DFT results

Task: estimate the DFT (PBEsol) result for InNa$_{3}$ in Fm$\bar{3}$m (at the lattice parameters of Na$_{3}$Hg).
Answer: lowest optical phonon at the zone centre (negative if imaginary) 90.20 cm⁻¹

Q: What does PW91 give for rock-salt titanium mononitride in Fm$\bar{3}$m (-2% [001] uniaxial strain)?
A: The lowest optical phonon at the zone centre (negative if imaginary) is 494.3 cm⁻¹.

Q: What does DFT (PBEsol) give for Ni$_{3}$CoGe$_{2}$Si$_{2}$ in Pm?
A: The lowest optical phonon at the zone centre (negative if imaginary) is 125.3 cm⁻¹.

Q: What does MACE-MPA-0 (machine-learned potential) give for VMgO$_{3}$ in Cmcm?
A: The lowest optical phonon at the zone centre (negative if imaginary) is 98.88 cm⁻¹.

Task: estimate the PET-MAD-S 1.6 (machine-learned potential) result for In$_{2}$NSb in P$\bar{4}$m2.
Answer: lowest optical phonon at the zone centre (negative if imaginary) 70.30 cm⁻¹

Q: What does PET-OMAD-S+D3(BJ) (machine-learned potential) give for Al$_{2}$GaSb$_{3}$ in P3m1 (+0.8% biaxial strain parallel to (10$\bar{1}$0))?
A: The lowest optical phonon at the zone centre (negative if imaginary) is 42.67 cm⁻¹.

Task: estimate the DFT (PBEsol) result for ZrSiC$_{2}$ in R3m (+1.5% [0001] uniaxial strain).
Answer: lowest optical phonon at the zone centre (negative if imaginary) 128.5 cm⁻¹

Task: estimate the PET-MAD-S 1.6 (machine-learned potential) result for thorium oxide in Fm$\bar{3}$m ([001]–[110] shear strain: +1.8%).
Answer: lowest optical phonon at the zone centre (negative if imaginary) 262.8 cm⁻¹

Task: estimate the MACE-MPA-0 (machine-learned potential) result for CaGe$_{2}$SiS$_{5}$ in Cm.
Answer: lowest optical phonon at the zone centre (negative if imaginary) -319.7 cm⁻¹

Q: What does DFT (PBEsol) give for SrCdF4 in P4/mmm?
A: The lowest optical phonon at the zone centre (negative if imaginary) is 109.9 cm⁻¹, the mean electronic relative permittivity is 2.566, the long-wavelength refractive index (mean over directions) is 1.602 and the birefringence (extraordinary less ordinary index) is -0.006.

Q: What does DFT (PBE) give for ZrAl$_{2}$CaO$_{6}$ in P4/mmm?
A: The lowest optical phonon at the zone centre (negative if imaginary) is -241.2 cm⁻¹.

Q: What does DFT (r2SCAN) give for AlB3As4 in P-43m?
A: The lowest optical phonon at the zone centre (negative if imaginary) is 153.0 cm⁻¹.

Q: What does DFT (PBEsol) give for GeSi7 in Pmm2 (+4.5% shear strain between [100] and [010])?
A: The lowest optical phonon at the zone centre (negative if imaginary) is 102.4 cm⁻¹.

Q: What does DFT (PBE) give for ordered PbS$_{0.75}$Se$_{0.25}$ in R$\bar{3}$m?
A: The lowest optical phonon at the zone centre (negative if imaginary) is 30.70 cm⁻¹.

Q: What does PET-MAD-S 1.6 (machine-learned potential) give for lead zirconium oxide in P4mm (+2% (001) biaxial strain, out-of-plane dimension fixed)?
A: The lowest optical phonon at the zone centre (negative if imaginary) is -68.16 cm⁻¹.

Task: estimate the EAM (force field) result for AlCu in P-6m2 (+2% uniaxial strain along [1-100], other dimensions held).
Answer: lowest optical phonon at the zone centre (negative if imaginary) 161.8 cm⁻¹

Q: What does DFT (PBE) give for alpha-Ta2C in P-3m1 (+1% biaxial strain in the (0001) plane)?
A: The lowest optical phonon at the zone centre (negative if imaginary) is 121.2 cm⁻¹.

Task: estimate the SevenNet-l3i5+D3(BJ) (machine-learned potential) result for hexagonal barium dichloride (-1.5% [11$\bar{2}$0] uniaxial strain).
Answer: lowest optical phonon at the zone centre (negative if imaginary) 37.40 cm⁻¹

Q: What does DFT (PBE) give for ordered Cd$_{0.5}$Zn$_{0.5}$Se in Pmc2$_{1}$ (at the lattice parameters of CdZnS$_{2}$)?
A: The lowest optical phonon at the zone centre (negative if imaginary) is -28.50 cm⁻¹.

Q: What does DFT (PBE) give for B2 CoAl in Pm-3m (-0.5% biaxial strain in the (110) plane)?
A: The lowest optical phonon at the zone centre (negative if imaginary) is 325.4 cm⁻¹.

Q: What does SevenNet-0+D3(BJ) (machine-learned potential) give for Sc6GaN7 in Immm?
A: The lowest optical phonon at the zone centre (negative if imaginary) is 107.9 cm⁻¹.

Task: estimate the SevenNet-0 (machine-learned potential) result for TiSi$_{2}$O$_{6}$ in C222.
Answer: lowest optical phonon at the zone centre (negative if imaginary) -28.18 cm⁻¹

Task: estimate the DFT (LDA) result for ruthenium oxide in P4$_{2}$/mnm.
Answer: lowest optical phonon at the zone centre (negative if imaginary) 179.8 cm⁻¹

Task: estimate the DFT (r2SCAN) result for ordered Zr$_{0.5}$Ti$_{0.5}$O$_{2}$ in C2/m (+0.75% biaxial strain parallel to (010)).
Answer: lowest optical phonon at the zone centre (negative if imaginary) 113.2 cm⁻¹